{"formula": "non-crystalline In–Ga–Zn oxide with [In]:[Ga]:[Zn] = 1:1:4", "case": "Zn atom (neighbours O at 1.87, 1.88 and 1.88 Å; nearest metal Zn at 2.99 Å; 2.47 Å from the defect) at an O vacancy (charge +2; the missing O was bonded to 4 Zn; nearest metals Zn at 1.9 Å, Zn at 2.0 Å, Zn at 2.2 Å, Zn at 2.5 Å and Zn at 3.4 Å)", "xc": "r2SCAN ΔSCF", "remark": "not checked against measurements; a learned potential made the glass; includes a lasting rearrangement of the glass; without the cell's charged background, about 0.2 eV higher per unit of positive charge", "Zn 2p XPS binding energy shift vs. the mean over Zn atoms in the defect-free film [eV]": 0.74}
{"formula": "amorphous ternary oxide containing gallium and zinc in a mole ratio of 1 to 5", "case": "Zn atom (neighbours O at 1.91, 1.97, 2.02 and 2.16 Å; nearest metal Zn at 2.77 Å), defect-free, quenched sample 3", "xc": "r2SCAN ΔSCF", "remark": "not checked against measurements; a learned potential made the glass", "Zn 2p XPS binding energy shift vs. the mean over Zn atoms in the defect-free film [eV]": -0.31}